{"formula": "KNa2P3O6N3H3·2H2O", "sg": "P-1", "xc": "DFT (r2SCAN)", "Bader volume averaged over K sites [Å³]": 20.8, "Bader volume averaged over Na sites [Å³]": 8.3, "Bader volume averaged over P sites [Å³]": 3.2, "Bader volume averaged over O sites [Å³]": 17.9, "Bader volume averaged over N sites [Å³]": 15.6, "Bader volume averaged over H sites [Å³]": 2.2}
{"formula": "Ta₂O₅", "sg": "Cm", "xc": "DFT (r2SCAN)", "Bader volume averaged over Ta sites [Å³]": 9.2, "Bader volume averaged over O sites [Å³]": 13.5}
{"formula": "YScMgIn", "sg": "F-43m", "xc": "DFT (r2SCAN)", "Bader volume averaged over Y sites [Å³]": 19.7, "Bader volume averaged over Sc sites [Å³]": 15.8, "Bader volume averaged over Mg sites [Å³]": 18.1, "Bader volume averaged over In sites [Å³]": 44.2}
{"formula": "ZrPtAl", "sg": "P-62m", "xc": "DFT (r2SCAN)", "Bader volume averaged over Zr sites [Å³]": 13.9, "Bader volume averaged over Pt sites [Å³]": 31.4, "Bader volume averaged over Al sites [Å³]": 7.9}